DFT results

Task: estimate the HSE12+SOC result for a sheet of WMoSSe3 (Pmc21) (1 layer).
Answer: theoretical minimum direct energy gap 2.083 eV

Task: estimate the HSE06 result for a (010) film of LaYIrGa (about 10 Å thick (on the ordered crystal's own axes)).
Answer: work function 2.90 eV

Task: estimate the PBEsol result for AgCs₂F₆Sc (Fm3̄m).
Answer: incompressibility 49 GPa

Task: estimate the HSE06 result for a neutral Pt vacancy in Rb2PtH4 (P42/mnm) (56-atom cell, from the pure elements) (remark: doubtful: it includes the strain energy of another functional's geometry).
Answer: E_f 3.33 eV